Calculated properties

- c-Si, In–Ni complex (In_Si–Ni_i), charge 0, spin 1/2, about Cs symmetry, nucleus: Si with 1 Ni at 2.27 Å and 4 Si at 2.34 to 2.45 Å, 2.27 Å from the atom with the most spin: hybrid DFT (HSE06) (remark: the isotropic part lacks core polarization) ²⁹Si HFC A_xx (principal value of smallest magnitude) -0.01 MHz, ²⁹Si principal hyperfine coupling constant (intermediate in magnitude) 0.28 MHz, largest-magnitude principal value of the ²⁹Si hyperfine tensor -29.6 MHz
- 3C-SiC [F-43m], B on C's site next to B on Si's site, 3C polytype, charge -1, spin 1/2, about C3v symmetry, nucleus: Si with 4 C at 1.89 to 1.90 Å, 4.66 Å from the atom with the most spin, mean of 3 alike: hybrid DFT (HSE06) (remark: the isotropic part lacks core polarization) ²⁹Si HFC A_xx (principal value of smallest magnitude) -22.5 MHz, ²⁹Si principal hyperfine coupling constant (intermediate in magnitude) -23.0 MHz, largest-magnitude principal value of the ²⁹Si hyperfine tensor -33.9 MHz
- β-Si3N4, B–Hf complex (B_Si–Hf_Si), charge 0, spin 1/2, about Cs symmetry, nucleus: Si with 4 N at 1.69 to 1.76 Å, 1.76 Å from the atom with the most spin: hybrid DFT (HSE06) (remark: the isotropic part lacks core polarization) ²⁹Si HFC A_xx (principal value of smallest magnitude) 23.2 MHz, ²⁹Si principal hyperfine coupling constant (intermediate in magnitude) 23.6 MHz, largest-magnitude principal value of the ²⁹Si hyperfine tensor 24.6 MHz
- α-quartz SiO2 [P3221], Mg on Si's site next to interstitial Li, charge 0, spin 1/2, about C1 symmetry, nucleus: Si with 4 O at 1.60 to 1.63 Å, 3.32 Å from the atom with the most spin: hybrid DFT (HSE06) (remark: the isotropic part lacks core polarization) ²⁹Si HFC A_xx (principal value of smallest magnitude) 0.29 MHz, ²⁹Si principal hyperfine coupling constant (intermediate in magnitude) 1.57 MHz, largest-magnitude principal value of the ²⁹Si hyperfine tensor 1.66 MHz